Within TASK, SrCaO2 (R-3m) (+2% biaxial strain in the (0001) plane) is found to have a hole mass (harmonic mean over directions) of 0.953 m_e. BaCaHf2O6 (Fm-3m) was studied in MS1 (remark: doubtful), where its hole mass (harmonic mean over directions) equals 1.281 m_e. Within PBEsol+D3(BJ), Ag2CdSiS2Se2 (C2) is found to have a hole mass (harmonic mean over directions) of 0.987 m_e. As2S2Se (R-3m) was studied in rev-vdW-DF2 (remark: doubtful), where its hole mass (harmonic mean over directions) equals 0.363 m_e. Within WC, LiIrS2 (P-3m1) is found to have a hole mass (harmonic mean over directions) of 0.753 m_e. Within rMGGAC, RbAuC2 (P42/mmc) (remark: doubtful) is found to have a hole mass (harmonic mean over directions) of 0.774 m_e. Within SCAN, Pb2HgSnS4 (R-3m) is found to have a hole mass (harmonic mean over directions) of 0.480 m_e. CuHgScTe3 (Cm) was studied in r2SCAN+SOC (remark: doubtful), where its hole mass (harmonic mean over directions) equals 0.423 m_e. Within PBEsol, Cs4Li3AgTi2Te8 (C2) (biaxially strained by +2% in the (001) plane) is found to have a hole mass (harmonic mean over directions) of 0.701 m_e, an energy relative to the unstrained cell of 2.298 meV/atom and a mean in-plane stress, positive in tension of 0.549 GPa. Within r2SCAN+rVV10, C10H12N2 (P21/c) (at 1 GPa) is found to have a hole mass (harmonic mean over directions) of 1.637 m_e. C12H14Cl4N4O2Pt (P-1) (1.5 GPa) was studied in GLLB-SC (remark: doubtful), where its hole mass (harmonic mean over directions) equals 3.961 m_e. Within PBEsol, K2ZnS2 (Ibam) is found to have a hole mass (harmonic mean over directions) of 1.307 m_e. SeO2 (Cc) was studied in r2SCAN+D3(BJ), where its hole mass (harmonic mean over directions) equals 2.621 m_e. Within TASK, MgBe3Se4 (P-43m) (biaxially strained by +1.5% in the (001) plane) is found to have a hole mass (harmonic mean over directions) of 0.558 m_e. Within mTASK, Sr2BiAsO2Te3 (Cm) is found to have a hole mass (harmonic mean over directions) of 0.247 m_e. ordered Ga0.5Sc0.5N (P-3m1) was studied in rev-vdW-DF2 (remark: doubtful), where its hole mass (harmonic mean over directions) equals 0.333 m_e. Ge6SnSi3C6 (Pm) (under biaxial strain of +2% in the (001) plane, other dimensions fixed) was studied in rSCAN, where its hole mass (harmonic mean over directions) equals 0.392 m_e. Within r2SCAN, SrPdBi2O6 (R3) (remark: doubtful: two programs disagree under PBEsol) is found to have a hole mass (harmonic mean over directions) of 4.967 m_e. Within AM05, chalcopyrite CuBSe2 (3 GPa) is found to have a hole mass (harmonic mean over directions) of 0.360 m_e. Within rSCAN, Sn3PtS8 (P-3m1) is found to have a hole mass (harmonic mean over directions) of 2.098 m_e. Within PBEsol, Tl2CaMn2Te4 (C2/m) is found to have a hole mass (harmonic mean over directions) of 0.600 m_e and a largest spin moment on one atom of 3.826 μB. La2NiZnO6 (C2/m) was studied in PBEsol (remark: doubtful), where its hole mass (harmonic mean over directions) equals 3.195 m_e. Cs2NaCoC6N6 (Fm-3m) (under biaxial strain of +3.6% in the (001) plane, other dimensions fixed) was studied in HSE06 (remark: doubtful), where its hole mass (harmonic mean over directions) equals 5.312 m_e. RbCO (I4/mmm) was studied in mTASK (remark: doubtful), where its hole mass (harmonic mean over directions) equals 3.682 m_e. LaAgF4 (P4/mmm) was studied in PBEsol (remark: doubtful), where its hole mass (harmonic mean over directions) equals 6.448 m_e. Within r2SCAN, Pb3SeOI2 (Cm) (remark: doubtful) is found to have a hole mass (harmonic mean over directions) of 1.086 m_e. Within HLE16, Sc3Al2Ga2N7 (R3m) is found to have a hole mass (harmonic mean over directions) of 0.680 m_e. KRhSe2 (R-3m) (uniaxial strain ε = +1% along [0001]) was studied in mBJ, where its hole mass (harmonic mean over directions) equals 1.472 m_e. C10H4N4S4 (P21/c) (at 2 GPa) was studied in r2SCAN+rVV10 (remark: doubtful), where its hole mass (harmonic mean over directions) equals 0.893 m_e. Within PBEsol, Ti3Pt2NiSi3 (P3m1) is found to have a hole mass (harmonic mean over directions) of 1.880 m_e. Within r2SCAN, AlPb2TaO6 (Fm-3m) is found to have a hole mass (harmonic mean over directions) of 0.463 m_e, a shear modulus (Hill average) of 100.7 GPa, a Young's modulus (Hill average) of 257.0 GPa, a Poisson's ratio (Hill average) of 0.277 and a longitudinal speed of sound in a polycrystal of 5.745 km/s. CS2 (P42/mnm) was studied in rVV10 (remark: doubtful), where its hole mass (harmonic mean over directions) equals 1.076 m_e.